Compound, System, Functional, Remark, Result
the aqueous cleavage of the Si-Si bond of SiF3-SiH3 (a cluster model of silicon) by NH2O⁻, "3 further explicit waters, etchant at 1 mol/L, associative path", LC-ωPBE-D3(BJ)/SMD//B3LYP-D4, this method missed its lab check, "reactant-complex free energy at 25 °C, referenced to the free reactants 40.7 kJ/mol; free-energy difference at 25 °C (first intermediate, an adduct, minus separated reactants) -43.8 kJ/mol; ΔG_TS2 (Si-O bond forming + H transfer, T = 25 °C, relative to the free reactants) -18.8 kJ/mol; Gibbs free energy of the second intermediate (adduct) relative to the separated reactants at 25 °C -64.9 kJ/mol; Gibbs free energy change from the isolated reactants to transition state 3 (silicon–nitrogen bond scission) at 25 °C -44.8 kJ/mol; relative free energy ΔG of the adduct INT3 at 25 °C with the separated reactants as reference -80.1 kJ/mol"
peracetic acid oxidation of the Ge–Ge bond of the Ge model cluster Ge(GeH3)(OH)2–GeH3 in water, "microsolvated by 3 additional H2O, c(etchant) = 1 mol/L, oxidation in multiple steps", ωB97M-V/SMD//B3LYP-D4, this method missed its lab check, "reactant-complex free energy at 25 °C, referenced to the free reactants 16.3 kJ/mol; G(TS1) − G(separated reactants) for Ge–O bond formation with H transfer at 25 °C 69.3 kJ/mol; free energy of the adduct intermediate relative to the isolated reactants at 25 °C 29.3 kJ/mol"
the aqueous cleavage of the Si-O bond of Si(CH3)(OH)2-OSiH3 (a cluster model of a low-k organosilicate) by HF2⁻, "1 further explicit water, etchant at 1 mol/L, associative path", PBE0-D3(BJ)/SMD//B3LYP-D4, "this method missed its lab check; with so few waters the separated reactants lie too high, so the etchant seems too reactive", "reactant-complex free energy at 25 °C, referenced to the free reactants 5.2 kJ/mol; activation free energy from the separated reactants to the first transition state (Si–F bond formation) at 25 °C 58.8 kJ/mol; free energy of the adduct intermediate relative to the isolated reactants at 25 °C 48.9 kJ/mol; Gibbs free energy of TS2 (Si–O bond cleavage with H transfer) relative to the separated reactants at 25 °C 59.2 kJ/mol; ΔG_PC relative to isolated reactants (T = 25 °C) 5.9 kJ/mol"
aqueous oxidation of the Si-H bond in SiH3-H by H2O2 with HCl, "3 additional explicit water molecules, 1 M preassociated etchant, single-step oxidation", ωB97M-V/C-PCM//B3LYP-D4, this method missed its lab check, "reactant-complex free energy at 25 °C, referenced to the free reactants 31.3 kJ/mol; transition-state Gibbs free energy relative to separated reactants, Si-O and H-O formation, Si-H and O-O cleavage and H transfer at 25 °C 151.6 kJ/mol; ΔG_PC relative to isolated reactants (T = 25 °C) -411.6 kJ/mol"
HF2⁻-induced splitting of GaF2(H2O)-OGa(OH)2(H2O) (Ga2O3 model cluster) at its Ga–O bond under aqueous conditions, "3 additional explicit waters, etchant concentration 1 mol/L, via initial coordination of the entering group to the metal", ωB97M-V/C-PCM//B3LYP-D4, "this method missed its lab check; includes the metal's uptake of water; the metal may hold too few waters; forms with a further bridge, which can be much lower, were left out", "reactant-complex free energy at 25 °C, referenced to the free reactants -46.8 kJ/mol; Gibbs free energy of the first intermediate (bond intact, new non-water ligand on the metal) relative to the separated reactants at 25 °C -64.8 kJ/mol"
"In-O bond cleavage of the In(OH)2(H2O)-OZn(OH)(H2O)2 cluster for an oxide of In, Ga, Zn or Sn such as IGZO or ITO, by HF in aqueous solution", "3 additional explicit waters, etchant concentration 1 mol/L, via initial coordination of the entering group to the metal", LC-ωPBE-D3(BJ)/SMD//B3LYP-D4, "this method missed its lab check; includes the metal's uptake of water; the metal may hold too few waters; forms with a further bridge, which can be much lower, were left out", "reactant-complex free energy at 25 °C, referenced to the free reactants -29.5 kJ/mol; activation free energy from the separated reactants to the first transition state (In–F bond formation) at 25 °C -9.5 kJ/mol; ΔG(separated reactants → intermediate) at 25 °C, with the bond still intact and a new ligand other than water on the metal -40.8 kJ/mol; relative free energy of TS2 at 25 °C (In-O cleavage, separated reactants taken as zero) -3.0 kJ/mol; ΔG_PC relative to isolated reactants (T = 25 °C) -25.7 kJ/mol"
Si–N bond-breaking reaction of Si(NHSiH3)(NH2)2-NH2 (a cluster representing silicon nitride) with HF and H3PO4 in water, "associative mechanism, 3 additional explicit waters, preformed etchant complex at 1 mol/L", ωB97M-V/SMD//B3LYP-D4, this method missed its lab check, "reactant-complex free energy at 25 °C, referenced to the free reactants -14.4 kJ/mol; activation free energy from the separated reactants to the first transition state (Si–O bond formation) at 25 °C 0.5 kJ/mol; free-energy difference at 25 °C (first intermediate, an adduct, minus separated reactants) -77.5 kJ/mol; ΔG_TS2 (Si-F bond forming + H transfer, T = 25 °C, relative to the free reactants) -6.6 kJ/mol; Gibbs free energy of the second intermediate (adduct) relative to the separated reactants at 25 °C -80.5 kJ/mol; relative free energy ΔG of the adduct INT3 at 25 °C with the separated reactants as reference -106.6 kJ/mol"
the aqueous oxidation of the Ge-H bond of GeH(SiH3)2-H (a cluster model of SiGe) by H2O2 with F⁻, "3 further explicit waters, etchant at 1 mol/L, its parts already together, one-step oxidation", r²SCAN-D4/SMD//B3LYP-D4, this method missed its lab check, "reactant-complex free energy at 25 °C, referenced to the free reactants 23.5 kJ/mol; transition-state Gibbs free energy relative to separated reactants, Ge-O and H-O formation, Ge-H and O-O cleavage and H transfer at 25 °C 92.4 kJ/mol; ΔG_PC relative to isolated reactants (T = 25 °C) -327.5 kJ/mol"
"Si-O bond breaking by acid hydrolysis (H3O⁺, aqueous) in the Si(OH)F2-OSiH3 cluster model of SiO2", "4 additional explicit water molecules, 1 M etchant, associative mechanism", ωB97M-V/SMD//B3LYP-D4, "this method missed its lab check; probably too high, as the hydronium must stay beside the bond", "reactant-complex free energy at 25 °C, referenced to the free reactants 22.4 kJ/mol; activation free energy from the separated reactants to the first transition state (Si–O bond formation) at 25 °C 50.7 kJ/mol; free-energy difference at 25 °C (first intermediate, an adduct, minus separated reactants) 37.5 kJ/mol; Gibbs free energy of the second intermediate (adduct) relative to the separated reactants at 25 °C 52.0 kJ/mol; relative free energy ΔG of the adduct INT3 at 25 °C with the separated reactants as reference 54.1 kJ/mol; G_rel of the 4th TS (Si–O bond-breaking step, 25 °C, separated reactants as reference) 61.5 kJ/mol"
"Si-O bond breaking in Si(CH2Cl)(CH3)2-OSiH3 by water attack aided by H3PO4 in water, as a cluster model of a silylated oxide or low-k film", "direct reaction in 1 M etchant without forming an adduct, 3 extra explicit solvent waters", r²SCAN-D4/SMD//B3LYP-D4, this method missed its lab check, "reactant-complex free energy at 25 °C, referenced to the free reactants 19.7 kJ/mol; Gibbs free energy of the transition state (Si–O formation, Si–O cleavage and 4 H transfers) relative to the separated reactants at 25 °C 102.7 kJ/mol; ΔG_PC relative to isolated reactants (T = 25 °C) 28.6 kJ/mol"
the aqueous cleavage of the Zn-Te bond of Zn(OH)(H2O)2-TeH (a cluster model of ZnTe) by water, "3 further explicit waters, in pure water, hydrolysis", ωB97M-V/SMD//B3LYP-D4, this method missed its lab check; includes the metal's uptake of water; the metal may hold too few waters, "reactant-complex free energy at 25 °C, referenced to the free reactants -4.2 kJ/mol; ΔG_PC relative to isolated reactants (T = 25 °C) 30.1 kJ/mol"
aqueous cleavage of the Ti-N bond of Ti(NH2)3-NHTi(NH2)3 (a cluster model of a nitrogen-rich nitride of Ti) by water, "hydrolysis in pure water, 3 additional explicit water molecules", r²SCAN-D4/SMD//B3LYP-D4, "this method missed its lab check; includes the metal's uptake of water; the metal may hold too few waters; forms with a further bridge, which can be much lower, were left out", "reactant-complex free energy at 25 °C, referenced to the free reactants -390.2 kJ/mol; G(TS) − ΣG(isolated reactants) for Ti–N bond cleavage at 25 °C -368.2 kJ/mol"
"SiH3-SiH3 + H2O in water, Si-Si bond cleavage (cluster model of silicon)", "no extra explicit waters, [etchant] = 1 mol/L, direct path with no adduct formed", LC-ωPBE-D3(BJ)/SMD//B3LYP-D4, this method missed its lab check; a structure keeps a stray imaginary mode, "reactant-complex free energy at 25 °C, referenced to the free reactants 10.4 kJ/mol"
reaction of H3PO4 with AlCl2(H2O)–NH2 (model compound for AlN) that cleaves the Al–N linkage in aqueous solution, "3 additional explicit waters, etchant concentration 1 mol/L, via initial coordination of the entering group to the metal", r²SCAN-D4/SMD//B3LYP-D4, this method missed its lab check; includes the metal's uptake of water; the metal may hold too few waters, "reactant-complex free energy at 25 °C, referenced to the free reactants -28.3 kJ/mol; activation free energy from the separated reactants to the first transition state (Al–O bond formation) at 25 °C 9.0 kJ/mol; Gibbs free energy of the first intermediate (bond intact, new non-water ligand on the metal) relative to the separated reactants at 25 °C -5.2 kJ/mol; ΔG(TS2, 3 H transfers) vs. separated reactants at 25 °C -8.6 kJ/mol; G_rel of intermediate 2 after coordination of a new non-water ligand to the metal and before bond cleavage (25 °C, reference: separated reactants) -48.3 kJ/mol; Gibbs energy ΔG at 25 °C of transition state 3 (aluminum–nitrogen bond cleavage accompanied by hydrogen transfer) referenced to infinitely separated reactants 15.2 kJ/mol"
aqueous-phase hydrolysis of the Ge-O linkage by water in the GeH2(SiH3)-OH cluster representing SiGe, "pure water, 3 explicit water molecules added, via the associative pathway", DLPNO-CCSD(T)/CBS//B3LYP-D4 plus ωB97M-V/SMD solvation, this method missed its lab check, "reactant-complex free energy at 25 °C, referenced to the free reactants 18.0 kJ/mol; free energy of the adduct intermediate relative to the isolated reactants at 25 °C 118.9 kJ/mol; ΔG_PC relative to isolated reactants (T = 25 °C) 16.9 kJ/mol"
aqueous scission of the silicon–nitrogen bond in Si(OH)3-NHSi(CH3)3 (a molecular model for SiCN) by HF in the presence of H3O⁺, "associative mechanism, 3 additional explicit waters, preformed etchant complex at 1 mol/L", ωB97M-V/SMD//B3LYP-D4, this method missed its lab check, "reactant-complex free energy at 25 °C, referenced to the free reactants -9.3 kJ/mol; activation free energy from the separated reactants to the first transition state (Si–F bond formation) at 25 °C 7.9 kJ/mol; free energy of the adduct intermediate relative to the isolated reactants at 25 °C -40.2 kJ/mol; relative free energy of TS2 at 25 °C (Si-N cleavage, separated reactants taken as zero) -9.5 kJ/mol; ΔG_PC relative to isolated reactants (T = 25 °C) -93.6 kJ/mol"
reaction of HF with GeH2(OH)–SeGeH3 (model compound for GeSe) that cleaves the Ge–Se linkage in aqueous solution, "3 additional explicit water molecules, 1 M etchant, associative mechanism", r²SCAN-D4/SMD//B3LYP-D4, this method missed its lab check, "reactant-complex free energy at 25 °C, referenced to the free reactants 17.0 kJ/mol; Gibbs free energy of the first transition state (Ge-F bond formation and 2 H transfers) relative to the separated reactants at 25 °C 44.7 kJ/mol; free energy of the adduct intermediate relative to the isolated reactants at 25 °C 45.0 kJ/mol; relative free energy of TS2 at 25 °C (Ge-Se cleavage, separated reactants taken as zero) 60.5 kJ/mol; ΔG_PC relative to isolated reactants (T = 25 °C) 40.5 kJ/mol"
"aqueous cleavage of the Zn-O bond of Zn(OH)(H2O)2-OSn(OH)3 (a cluster model of an oxide of In, Ga, Zn or Sn, such as IGZO or ITO) by H2O2 (keeping its O-O bond)", "3 additional explicit waters, etchant concentration 1 mol/L, via initial coordination of the entering group to the metal", PBE0-D3(BJ)/SMD//B3LYP-D4, "this method missed its lab check; includes the metal's uptake of water; the metal may hold too few waters; forms with a further bridge, which can be much lower, were left out", "reactant-complex free energy at 25 °C, referenced to the free reactants -90.6 kJ/mol; activation free energy from the separated reactants to the first transition state (Zn–O bond formation) at 25 °C -75.0 kJ/mol; Gibbs free energy of the first intermediate (bond intact, new non-water ligand on the metal) relative to the separated reactants at 25 °C -73.8 kJ/mol; G_rel of intermediate 2 after coordination of a new non-water ligand to the metal and before bond cleavage (25 °C, reference: separated reactants) -79.5 kJ/mol; Gibbs free energy change from the isolated reactants to transition state 3 (zinc–oxygen bond scission) at 25 °C -46.9 kJ/mol; ΔG_PC relative to isolated reactants (T = 25 °C) -60.7 kJ/mol"
aqueous-phase hydrolysis of the Si-O linkage by water in the Si(OH)2F-OSi(OH)3 cluster representing SiO2, "1 extra explicit H2O, pure water, associative mechanism", DLPNO-CCSD(T)/CBS//B3LYP-D4 plus ωB97M-V/SMD solvation, this method missed its lab check, "reactant-complex free energy at 25 °C, referenced to the free reactants 6.1 kJ/mol; activation free energy from the separated reactants to the first transition state (Si–O bond formation) at 25 °C 46.6 kJ/mol; free-energy difference at 25 °C (first intermediate, an adduct, minus separated reactants) 41.6 kJ/mol; ΔG(TS2, 2 H transfers) vs. separated reactants at 25 °C 87.7 kJ/mol; Gibbs free energy of the second intermediate (adduct) relative to the separated reactants at 25 °C 62.4 kJ/mol; ΔG_PC relative to isolated reactants (T = 25 °C) 31.2 kJ/mol"
HF-induced Si–C bond scission in Si(OH)3–CH3 (low-k OSG cluster model) in water, "etchant 1 mol dm⁻³, 1 additional explicit solvent water, associative mechanism", LC-ωPBE-D3(BJ)/SMD//B3LYP-D4, this method missed its lab check, "reactant-complex free energy at 25 °C, referenced to the free reactants 21.1 kJ/mol; activation free energy from the separated reactants to the first transition state (Si–F bond formation) at 25 °C 168.7 kJ/mol; free energy of the adduct intermediate relative to the isolated reactants at 25 °C 148.3 kJ/mol; G(TS2) − ΣG(isolated reactants) for Si–C bond breaking with H transfer at 25 °C 167.0 kJ/mol; ΔG_PC relative to isolated reactants (T = 25 °C) -84.9 kJ/mol"
the aqueous cleavage of the Si-O bond of Si(OSiH3)3-OSiH3 (a cluster model of SiO2) by two HF, "3 further explicit waters, etchant at 1 mol/L, its parts already together, associative path", ωB97M-V/C-PCM//B3LYP-D4, this method missed its lab check, "reactant-complex free energy at 25 °C, referenced to the free reactants 41.7 kJ/mol; G(TS1) − G(separated reactants) for Si–F bond formation with H transfer at 25 °C 77.7 kJ/mol; free-energy difference at 25 °C (first intermediate, an adduct, minus separated reactants) 77.6 kJ/mol; Gibbs free energy of the second intermediate (adduct) relative to the separated reactants at 25 °C 57.1 kJ/mol; relative free energy ΔG of the adduct INT3 at 25 °C with the separated reactants as reference 60.4 kJ/mol; Gibbs free energy change from the isolated reactants to transition state 3 (silicon–oxygen bond scission) at 25 °C 60.2 kJ/mol"
aqueous-phase oxidation of the Ge-Ge bond of Ge(OH)3-GeH3 (Ge cluster model) by PAA + HF, "+3 explicit H2O, [preassociated etchant] = 1 M, stepwise oxidation", ωB97M-V/C-PCM//B3LYP-D4, this method missed its lab check, "reactant-complex free energy at 25 °C, referenced to the free reactants 13.4 kJ/mol; activation free energy from the separated reactants to the first transition state (Ge–F bond formation) at 25 °C 56.5 kJ/mol; free-energy difference at 25 °C (first intermediate, an adduct, minus separated reactants) 4.7 kJ/mol; ΔG(TS2, 3 H transfers) vs. separated reactants at 25 °C 73.4 kJ/mol; Gibbs free energy of the second intermediate (adduct) relative to the separated reactants at 25 °C 66.0 kJ/mol; Gibbs energy of the third activated complex (Ge-O bond forming) minus the summed Gibbs energies of the individual reactants at 25 °C 75.2 kJ/mol"
peracetic-acid-mediated oxidation of the Si-Si bond of SiF3-Si(SiH3)(GeH3)2 (cluster model for SiGe) in water, "microsolvated by 3 additional H2O, c(etchant) = 1 mol/L, oxidation in multiple steps", ωB97M-V/SMD//B3LYP-D4, this method missed its lab check, "reactant-complex free energy at 25 °C, referenced to the free reactants 22.4 kJ/mol; G(TS1) − G(separated reactants) for Si–O bond formation with H transfer at 25 °C 35.9 kJ/mol; free energy of the adduct intermediate relative to the isolated reactants at 25 °C 26.6 kJ/mol; TS2 free energy relative to the sum of the isolated reactants (Si-O forms as Si-Si and O-O break with H transfer, T = 25 °C) 41.5 kJ/mol; ΔG_PC relative to isolated reactants (T = 25 °C) -496.3 kJ/mol"
the aqueous cleavage of the Si-N bond of Si(OH)3-NHSi(OH)3 (a cluster model of silicon nitride) by OH⁻ with N(CH3)4⁺, "3 further explicit waters, etchant at 1 mol/L, its parts already together, associative path", ωB97M-V/C-PCM//B3LYP-D4, this method missed its lab check, "reactant-complex free energy at 25 °C, referenced to the free reactants -37.8 kJ/mol; G(TS1) − G(separated reactants) for Si–O bond formation with H transfer at 25 °C 11.2 kJ/mol; free-energy difference at 25 °C (first intermediate, an adduct, minus separated reactants) -7.3 kJ/mol; Gibbs free energy change from the isolated reactants to the second transition state (hydrogen transfer) at 25 °C 16.9 kJ/mol; Gibbs free energy of the second intermediate (adduct) relative to the separated reactants at 25 °C -28.8 kJ/mol; Gibbs free energy change from the isolated reactants to transition state 3 (silicon–nitrogen bond scission) at 25 °C -24.5 kJ/mol"
"Si-H bond oxidation by H2O2 together with HCl in water, with the Si(SiH3)(OH)2-H cluster representing silicon", "+3 explicit H2O, [preassociated etchant] = 1 M, stepwise oxidation", DLPNO-CCSD(T)/CBS//B3LYP-D4 plus ωB97M-V/SMD solvation, this method missed its lab check, "reactant-complex free energy at 25 °C, referenced to the free reactants 12.2 kJ/mol; Gibbs free energy of the first transition state (Si-O bond formation and 2 H transfers) relative to the separated reactants at 25 °C 66.7 kJ/mol; free energy of the adduct intermediate relative to the isolated reactants at 25 °C 47.1 kJ/mol; ΔG(TS2) relative to separated reactants at 25 °C, H–O forms, Si–H breaks, O–O breaks and 2 H transfers 104.2 kJ/mol; ΔG_PC relative to isolated reactants (T = 25 °C) -458.7 kJ/mol"
the aqueous cleavage of the Si-O bond of Si(OH)3-OSiH3 (a cluster model of SiO2) by H3PO4, "6 further explicit waters, etchant at 1 mol/L, associative path", ωB97M-V/SMD//B3LYP-D4, this method missed its lab check, "reactant-complex free energy at 25 °C, referenced to the free reactants 19.0 kJ/mol; activation free energy from the separated reactants to the first transition state (Si–O bond formation) at 25 °C 59.0 kJ/mol; free-energy difference at 25 °C (first intermediate, an adduct, minus separated reactants) 54.4 kJ/mol; Gibbs free energy change from the isolated reactants to transition state 3 (silicon–oxygen bond scission) at 25 °C 65.3 kJ/mol; ΔG_PC relative to isolated reactants (T = 25 °C) 35.2 kJ/mol"
F⁻-induced Ga–N bond scission in the GaN model cluster Ga(NH2)2(NH3)-NHGa(NH2)2(NH3) in water, "3 additional explicit waters, etchant concentration 1 mol/L, via initial coordination of the entering group to the metal", r²SCAN-D4/SMD//B3LYP-D4, "this method missed its lab check; includes the metal's uptake of water; the metal may hold too few waters; forms with a further bridge, which can be much lower, were left out", "reactant-complex free energy at 25 °C, referenced to the free reactants -51.7 kJ/mol; activation free energy from the separated reactants to the first transition state (Ga–F bond formation) at 25 °C -6.7 kJ/mol; ΔG(separated reactants → intermediate) at 25 °C, with the bond still intact and a new ligand other than water on the metal -24.9 kJ/mol; relative free energy of TS2 at 25 °C (Ga-N cleavage, separated reactants taken as zero) 1.1 kJ/mol; ΔG_PC relative to isolated reactants (T = 25 °C) -30.1 kJ/mol"
the aqueous cleavage of the Si-N bond of SiF2-NH in the ring SiF2NH(SiH2NH)3 (a cluster model of silicon nitride) by HF2⁻, "3 further explicit waters, etchant at 1 mol/L, associative path", ωB97M-V/SMD//B3LYP-D4, this method missed its lab check, "reactant-complex free energy at 25 °C, referenced to the free reactants 18.9 kJ/mol; activation free energy from the separated reactants to the first transition state (Si–F bond formation) at 25 °C 28.4 kJ/mol; free-energy difference at 25 °C (first intermediate, an adduct, minus separated reactants) 2.8 kJ/mol; ΔG(TS2, 2 H transfers) vs. separated reactants at 25 °C 23.9 kJ/mol; Gibbs free energy of the second intermediate (adduct) relative to the separated reactants at 25 °C -3.2 kJ/mol; relative free energy ΔG of the adduct INT3 at 25 °C with the separated reactants as reference -1.9 kJ/mol"
HF2⁻-induced splitting of Si(OH)3-OSi(OH)2F (SiO2 model cluster) at its Si–O bond under aqueous conditions, "3 additional explicit water molecules, 1 M etchant, associative mechanism", LC-ωPBE-D3(BJ)/SMD//B3LYP-D4, this method missed its lab check, "reactant-complex free energy at 25 °C, referenced to the free reactants -1.9 kJ/mol; activation free energy from the separated reactants to the first transition state (Si–F bond formation) at 25 °C 50.8 kJ/mol; free energy of the adduct intermediate relative to the isolated reactants at 25 °C 19.3 kJ/mol; Gibbs free energy of TS2 (Si–O bond cleavage with H transfer) relative to the separated reactants at 25 °C 31.3 kJ/mol; ΔG_PC relative to isolated reactants (T = 25 °C) 8.2 kJ/mol"
Si–H cleavage reaction of SiH(OH)2-H with OH⁻ in water, "3 additional explicit water molecules, 1 M etchant, associative mechanism", PBE0-D3(BJ)/SMD//B3LYP-D4, this method missed its lab check, "reactant-complex free energy at 25 °C, referenced to the free reactants -9.3 kJ/mol; activation free energy from the separated reactants to the first transition state (Si–O bond formation) at 25 °C 41.4 kJ/mol; free-energy difference at 25 °C (first intermediate, an adduct, minus separated reactants) 6.0 kJ/mol; relative free energy of TS2 at 25 °C (Si-H cleavage, separated reactants taken as zero) 28.2 kJ/mol; ΔG of the second intermediate vs. separated reactants (bond broken, new group bound to the center, 25 °C) -7.1 kJ/mol; free energy of the H-transfer transition state TS3 relative to the isolated reactants at 25 °C -1.0 kJ/mol"
HF2⁻-induced splitting of Si(OSiH3)F2-OSiH3 (SiO2 model cluster) at its Si–O bond under aqueous conditions, "etchant 1 mol dm⁻³, 1 additional explicit solvent water, associative mechanism", ωB97M-V/C-PCM//B3LYP-D4, "this method missed its lab check; with so few waters the separated reactants lie too high, so the etchant seems too reactive", "reactant-complex free energy at 25 °C, referenced to the free reactants 21.4 kJ/mol; activation free energy from the separated reactants to the first transition state (Si–F bond formation) at 25 °C 21.6 kJ/mol; free-energy difference at 25 °C (first intermediate, an adduct, minus separated reactants) -0.2 kJ/mol; G_rel(TS2) at 25 °C (Si–O bond making, isolated reactants = 0) 24.0 kJ/mol; Gibbs free energy of the second intermediate (adduct) relative to the separated reactants at 25 °C 23.2 kJ/mol; G_rel of TS3 (breaking Si···O bond, 2 H transfers, zero at separated reactants, 25 °C) 38.1 kJ/mol"
"aqueous F⁻ attack on the Si-H bond of Si(SiH3)(OH)2-H, a cluster model of silicon, in the presence of NH4⁺", "associative mechanism, 3 additional explicit waters, preformed etchant complex at 1 mol/L", PBE0-D3(BJ)/SMD//B3LYP-D4, this method missed its lab check, "reactant-complex free energy at 25 °C, referenced to the free reactants 6.7 kJ/mol; activation free energy from the separated reactants to the first transition state (Si–F bond formation) at 25 °C 34.5 kJ/mol; free energy of the adduct intermediate relative to the isolated reactants at 25 °C 26.1 kJ/mol; relative Gibbs energy of TS2 (Si-H cleavage and H transfer, 25 °C, separated reactants = 0) 55.7 kJ/mol; ΔG_PC relative to isolated reactants (T = 25 °C) -61.1 kJ/mol"